Compound; Case; Method; Remark; Result
amorphous Al2O3 surface at a coverage of 7.2 OH per nm²; C atom (bonded to 3 H and C) of intact adsorbed MeCHO, surface concentration Γ = 0.90 nm⁻²; r2SCAN ΔSCF on r2SCAN+rVV10 geometries; "one small patch, and a learned potential made the glass; the surface is metastable, as it has a lower form; at best metastable, as a reacted form is lower; less sure, as electrons probably drifted into a level that the hole pulls down"; carbon 1s ionisation energy referred to the adsorbate-free surface's vacuum level after calibration against a single measured line 291.55 eV
dehydrated amorphous SiO2 with strained, exposed Si sites and 1.4 free OH/nm²; "C atom (in C2H5O; bonded to 2 H, O and C) of reacted Si(OEt)4 (split into C6H15O3Si (on O) and C2H5O (on Si)), surface concentration Γ = 0.69 nm⁻²"; r2SCAN ΔSCF on r2SCAN+rVV10 geometries; "its lab check passed, but had no case like this; one small patch, and a learned potential made the glass; the surface is metastable, as it has a lower form; other products may be lower"; carbon 1s ionisation energy referred to the adsorbate-free surface's vacuum level after calibration against a single measured line 292.23 eV
bare (110)-oriented molybdenum surface; "C atom (in CH3O; bonded to 3 H and O) of reacted MeOH (split into CH3O (on Mo) and H (on Mo)), surface concentration Γ = 0.89 nm⁻²"; r2SCAN ΔSCF on r2SCAN+rVV10 geometries; other products may be lower; BE(C 1s) relative to the Fermi edge with single-line experimental calibration 286.30 eV
amorphous HfO2 surface at a coverage of 6.7 OH per nm²; "C atom (in CH2O; bonded to 2 H and O, and to O of the surface) of reacted HCHO (turned into CH3O2 (with OH from the slab, on Hf)), surface concentration Γ = 0.84 nm⁻²"; HSE06 ΔSCF on r2SCAN+rVV10 geometries; "its lab check passed, but had no case like this; one small patch, and a learned potential made the glass; other products may be lower"; carbon 1s ionisation energy referred to the adsorbate-free surface's vacuum level after calibration against a single measured line 292.01 eV
(0001) face of ruthenium with 25% of its hcp hollows filled by oxygen in a 2×2 superstructure; "C atom (bonded to H, 2 C and Ru; C-C 1.41 Å, C-Ru 2.25 Å; one of 6 alike) of intact adsorbed (benzene)(1,3-cyclohexadiene)ruthenium, surface concentration Γ = 0.99 nm⁻²"; r2SCAN ΔSCF on r2SCAN+rVV10 geometries; its lab check passed, but had no case like this; BE(C 1s) relative to the Fermi edge with single-line experimental calibration 285.02 eV
gaseous (3-aminopropyl)triethoxysilane (APTES); C atom (bonded to 2 H, N and C), molecule in isolation; RPBE ΔSCF on r2SCAN+rVV10 geometries; -; "C 1s XPS binding energy on the vacuum scale with single-line experimental calibration 290.87 eV; EB(C 1s) − EB(C 1s of C bonded to 4 H in gas-phase CH4) 0.03 eV"
Si(100)-(2×1) with one OH and one H coadsorbed on each dimer in a non-alternating arrangement along the row; "C atom (in C12H33HfN4; bonded to 2 H, N and C; C-N 1.45 Å, C-C 1.53 Å; one of 3 alike) of reacted Hf(NEtMe)4 (turned into C12H33HfN4 (with H from the slab, on O)), surface concentration Γ = 0.42 nm⁻²"; PBEsol ΔSCF on r2SCAN+rVV10 geometries; "its lab check passed, but had no case like this; other products may be lower"; carbon 1s ionisation energy referred to the adsorbate-free surface's vacuum level after calibration against a single measured line 290.27 eV